DFT results

formula; space group; method; result
Fr6IBr5; C2/m; r2SCAN+rVV10; "5p-projected electron count per I site in the occupied bands 5.7; occupied I 5p band centre relative to the VBM -0.13 eV; 4p-projected electron count per Br site in the occupied bands 5.8; occupied Br 4p band centre relative to the VBM -0.56 eV"
Nb2Co2InBi; I-42d; r2SCAN; "5p-projected electron count per In site in the occupied bands 2.4; occupied In 5p band centre relative to the VBM -2.10 eV; 6s-projected electron count per Bi site in the occupied bands 1.5; occupied Bi 6s band centre relative to the VBM -11.77 eV; 6p-projected electron count per Bi site in the occupied bands 3.5; occupied Bi 6p band centre relative to the VBM -3.59 eV"
Li4CaIn8; I4/mmm; r2SCAN; "5s-projected electron count per In site in the occupied bands 1.2; normalized first moment of the occupied In 5s projected density of states about EF -5.36 eV; 5p-projected electron count per In site in the occupied bands 2.2; normalized first moment of the occupied In 5p projected density of states about EF -2.86 eV"
LaPt3Sn; I4mm; r2SCAN; "5s-projected electron count per Sn site in the occupied bands 1.4; normalized first moment of the occupied Sn 5s projected density of states about EF -8.24 eV; 5p-projected electron count per Sn site in the occupied bands 2.6; normalized first moment of the occupied Sn 5p projected density of states about EF -3.75 eV"
YPd6Au6; Immm; r2SCAN; "4d-projected electron count per Y site in the occupied bands 1.8; normalized first moment of the occupied Y 4d projected density of states about EF -3.39 eV; 4d-projected electron count per Pd site in the occupied bands 9.4; normalized first moment of the occupied Pd 4d projected density of states about EF -2.54 eV; 5d-projected electron count per Au site in the occupied bands 9.7; normalized first moment of the occupied Au 5d projected density of states about EF -4.11 eV"
LiCr3Cl8; R-3m; r2SCAN+U+rVV10; "3d-projected electron count per Cr site in the occupied bands 4.5; normalized first moment of the occupied Cr 3d projected density of states about EF -3.13 eV; 3p-projected electron count per Cl site in the occupied bands 5.5; normalized first moment of the occupied Cl 3p projected density of states about EF -4.38 eV"
LaSc4Zn5; P4/mmm; r2SCAN; "5d-projected electron count per La site in the occupied bands 2.8; normalized first moment of the occupied La 5d projected density of states about EF -1.60 eV; 4f-projected electron count per La site in the occupied bands 0.2; normalized first moment of the occupied La 4f projected density of states about EF -0.93 eV; 3d-projected electron count per Sc site in the occupied bands 2.1; normalized first moment of the occupied Sc 3d projected density of states about EF -1.55 eV"
Rb2Zn3PuF12; C2/m; r2SCAN+U; "5f-projected electron count per Pu site in the occupied bands 4.6; occupied Pu 5f band centre relative to the VBM -1.91 eV; 2p-projected electron count per F site in the occupied bands 5.7; occupied F 2p band centre relative to the VBM -3.01 eV"
Rb2UHfS6; R-3m; r2SCAN+rVV10; "4p-projected electron count per Rb site in the occupied bands 6.0; occupied Rb 4p band centre relative to the VBM -10.34 eV; 6d-projected electron count per U site in the occupied bands 3.0; 5f-projected electron count per U site in the occupied bands 2.8; occupied U 5f band centre relative to the VBM -1.75 eV; 5d-projected electron count per Hf site in the occupied bands 2.6"
RuSbTe; Pmn21; r2SCAN; "4d-projected electron count per Ru site in the occupied bands 7.6; normalized first moment of the occupied Ru 4d projected density of states about EF -2.19 eV; 5s-projected electron count per Sb site in the occupied bands 1.7; normalized first moment of the occupied Sb 5s projected density of states about EF -9.34 eV; 5p-projected electron count per Sb site in the occupied bands 3.1; normalized first moment of the occupied Sb 5p projected density of states about EF -3.15 eV"
La2RuIr3Si4; P-4m2; r2SCAN; "5d-projected electron count per La site in the occupied bands 2.2; normalized first moment of the occupied La 5d projected density of states about EF -3.05 eV; 4f-projected electron count per La site in the occupied bands 0.2; normalized first moment of the occupied La 4f projected density of states about EF -2.09 eV; 4d-projected electron count per Ru site in the occupied bands 7.5; normalized first moment of the occupied Ru 4d projected density of states about EF -2.44 eV"
magnesium fluorosilicate; R-3; r2SCAN; "3p-projected electron count per Si site in the occupied bands 0.6; occupied Si 3p band centre relative to the VBM -4.25 eV; 2p-projected electron count per F site in the occupied bands 5.7; occupied F 2p band centre relative to the VBM -1.93 eV"
ordered Ga0.5Al0.5Te; P-6m2; r2SCAN+rVV10; "5p-projected electron count per Te site in the occupied bands 4.2; occupied Te 5p band centre relative to the VBM -3.10 eV"
ScZrAu2Ga2; P-6m2; r2SCAN; "4s-projected electron count per Ga site in the occupied bands 1.2; normalized first moment of the occupied Ga 4s projected density of states about EF -6.97 eV; 4p-projected electron count per Ga site in the occupied bands 2.6; normalized first moment of the occupied Ga 4p projected density of states about EF -3.07 eV"
FrTlF3; Fm-3m; r2SCAN; "6s-projected electron count per Tl site in the occupied bands 1.2; occupied Tl 6s band centre relative to the VBM -3.30 eV; 6p-projected electron count per Tl site in the occupied bands 0.5; occupied Tl 6p band centre relative to the VBM -4.09 eV; 2p-projected electron count per F site in the occupied bands 5.7; occupied F 2p band centre relative to the VBM -2.90 eV"
ordered PtBr0.5Cl0.5; R3m; r2SCAN+rVV10; "5d-projected electron count per Pt site in the occupied bands 8.7; occupied Pt 5d band centre relative to the VBM -2.84 eV; 4p-projected electron count per Br site in the occupied bands 5.2; occupied Br 4p band centre relative to the VBM -4.02 eV; 3p-projected electron count per Cl site in the occupied bands 5.4; occupied Cl 3p band centre relative to the VBM -4.40 eV"